Calculated properties

crystal	symmetry	system	functional	remark	result
(100) MnFe₂Ni surface	I4/mmm	5.2-Å-thick slab	DFT-PBEsol	doubtful	near-Fermi-level density of states (DOS, window half-width ≈ 0.2 eV) 1.356 states/eV per atom; spin polarization near the Fermi level -36.64 %; largest atomic spin magnetic moment 3.212 Bohr magnetons
(101̄0) Zr₆SiSb₂ surface	P6̄2m	13.0-Å-thick slab	DFT-HSE06	-	near-Fermi-level density of states (DOS, window half-width ≈ 0.2 eV) 0.540 states/eV per atom
(100) VW₈ surface	I4/mmm	9.4-Å-thick slab	DFT-PBEsol	-	near-Fermi-level density of states (DOS, window half-width ≈ 0.2 eV) 0.861 states/eV per atom
(101̄1) Au₃Ag₂In₃ surface	P6₃/mcm	11.0-Å-thick slab	DFT-HSE06	-	near-Fermi-level density of states (DOS, window half-width ≈ 0.2 eV) 0.282 states/eV per atom
(001) Zr₂IrP surface	P2₁/m	7.1-Å-thick slab	DFT-HSE06	-	near-Fermi-level density of states (DOS, window half-width ≈ 0.2 eV) 0.342 states/eV per atom
(101̄0) Mg₃Y₃AgZn₂ surface	P6̄2m	6.5-Å-thick slab	DFT-r2SCAN	-	near-Fermi-level density of states (DOS, window half-width ≈ 0.2 eV) 1.047 states/eV per atom
(112̄0) Ta₂BP surface	P6₃/mmc	5.0-Å-thick slab	DFT-HSE06	-	near-Fermi-level density of states (DOS, window half-width ≈ 0.2 eV) 0.289 states/eV per atom
(001) RuGeSi surface	P4/nmm	10.7-Å-thick slab	mBEEF	doubtful	near-Fermi-level density of states (DOS, window half-width ≈ 0.2 eV) 0.313 states/eV per atom
(100) Pt₂Al surface	Pnma	8.1-Å-thick slab	r2SCAN+SOC	-	near-Fermi-level density of states (DOS, window half-width ≈ 0.2 eV) 0.416 states/eV per atom
(110) NbNi₄Al₅ surface	P4/mmm	8.1-Å-thick slab	DFT-HSE06	-	near-Fermi-level density of states (DOS, window half-width ≈ 0.2 eV) 0.389 states/eV per atom
(100) D022 VPt₃ surface	-	5.8-Å-thick slab	DFT-PBEsol	-	near-Fermi-level density of states (DOS, window half-width ≈ 0.2 eV) 1.138 states/eV per atom; spin polarization near the Fermi level 36.75 %; largest atomic spin magnetic moment 1.542 Bohr magnetons
(010) RuBiAs surface	P2₁/c	9.7-Å-thick slab	DFT-PBEsol	-	near-Fermi-level density of states (DOS, window half-width ≈ 0.2 eV) 0.492 states/eV per atom
YSc2Pd4Zn	R-3m	(11-20) surface, 11.4 Å film	DFT-PBEsol	-	near-Fermi-level density of states (DOS, window half-width ≈ 0.2 eV) 0.667 states/eV per atom
WRu2Zn	Fm-3m	-	DFT-PBEsol	-	near-Fermi-level density of states (DOS, window half-width ≈ 0.2 eV) 0.159 states/eV per atom; average electron speed at the Fermi level 4.982 10⁵ m/s
Co2Ni2Cu3	R-3m	-	DFT-PBEsol	-	near-Fermi-level density of states (DOS, window half-width ≈ 0.2 eV) 0.895 states/eV per atom; spin polarization near the Fermi level -63.11 %; Hill shear modulus 85.34 GPa; Young's modulus E in the Hill approximation 224.5 GPa; second-order elastic constant C11 357.0 GPa; second-order elastic constant C12 150.0 GPa
(100) PbTe₃ surface	P4/nmm	8.9-Å-thick slab	r2SCAN+rVV10	doubtful	near-Fermi-level density of states (DOS, window half-width ≈ 0.2 eV) 0.374 states/eV per atom
TaPt₂SSe₅	Cm	nanosheet, layer number N = 1	SG4	-	near-Fermi-level density of states (DOS, window half-width ≈ 0.2 eV) 0.470 states/eV per atom
TaNbIn	I4mm	-	DFT-HSE06	-	near-Fermi-level density of states (DOS, window half-width ≈ 0.2 eV) 0.531 states/eV per atom; average electron speed at the Fermi level 5.058 10⁵ m/s
HfGe2	Cmcm	-	r2SCAN+D3(BJ)	-	near-Fermi-level density of states (DOS, window half-width ≈ 0.2 eV) 0.277 states/eV per atom
Ir₄CoAl₅	P4/mmm	-	DFT-PBEsol	-	near-Fermi-level density of states (DOS, window half-width ≈ 0.2 eV) 0.229 states/eV per atom; spin polarization near the Fermi level 2.98 %; Hill shear modulus 129.8 GPa; Young's modulus E in the Hill approximation 328.8 GPa; second-order elastic constant C11 389.3 GPa; second-order elastic constant C12 154.4 GPa
(101̄0) Hf₆NiSe₂ surface	P6̄2m	19.0-Å-thick slab	DFT-r2SCAN	-	near-Fermi-level density of states (DOS, window half-width ≈ 0.2 eV) 0.701 states/eV per atom
(0001) Au₃Al₂ surface	R3̄m	10.3-Å-thick slab	r2SCAN+D4	-	near-Fermi-level density of states (DOS, window half-width ≈ 0.2 eV) 0.260 states/eV per atom
BaIr₂Sn₂	Fddd	-	DFT-r2SCAN	-	near-Fermi-level density of states (DOS, window half-width ≈ 0.2 eV) 0.557 states/eV per atom
Nb2RuAl3	-	(10-10) film, about 13 Å thick (on the ordered crystal's own axes), with Ge for the outermost Al	DFT-PBEsol	-	near-Fermi-level density of states (DOS, window half-width ≈ 0.2 eV) 0.632 states/eV per atom
(010) CaYCu₂Ga₄ surface	Amm2	10.6-Å-thick slab	DFT-r2SCAN	-	near-Fermi-level density of states (DOS, window half-width ≈ 0.2 eV) 0.382 states/eV per atom
Ti3W2Zn	-	(110) film, about 9 Å thick, with V for the outermost Ti	DFT-r2SCAN	doubtful	near-Fermi-level density of states (DOS, window half-width ≈ 0.2 eV) 0.886 states/eV per atom; spin polarization near the Fermi level 5.10 %; largest atomic spin magnetic moment 1.811 Bohr magnetons
(001) Fe₅Ni₆Ge surface	Immm	5.2-Å-thick slab	DFT-PBEsol	-	near-Fermi-level density of states (DOS, window half-width ≈ 0.2 eV) 0.988 states/eV per atom; largest atomic spin magnetic moment 3.029 Bohr magnetons
IrPtSi	F-43m	-	DFT-HSE06	-	near-Fermi-level density of states (DOS, window half-width ≈ 0.2 eV) 0.239 states/eV per atom; average electron speed at the Fermi level 12.75 10⁵ m/s
(112̄0) V₄AlC₂P surface	P6̄m2	5.9-Å-thick slab	DFT-HSE06	-	near-Fermi-level density of states (DOS, window half-width ≈ 0.2 eV) 0.474 states/eV per atom
Cr₅Mn	-	(100)-cut slab, approximately 13 Å thick, {100} in cubic notation	BEEF-vdW	doubtful	near-Fermi-level density of states (DOS, window half-width ≈ 0.2 eV) 0.901 states/eV per atom; spin polarization near the Fermi level 15.74 %; largest atomic spin magnetic moment 2.552 Bohr magnetons
(112̄0) In₂GeSTe₂ surface	P3m1	8.3-Å-thick slab	optPBE-vdW	-	near-Fermi-level density of states (DOS, window half-width ≈ 0.2 eV) 0.295 states/eV per atom
(110) Ti₂FeIr surface	Fm3̄m	8.5-Å-thick slab	DFT (LDA)	-	near-Fermi-level density of states (DOS, window half-width ≈ 0.2 eV) 0.608 states/eV per atom; largest atomic spin magnetic moment 0.000 Bohr magnetons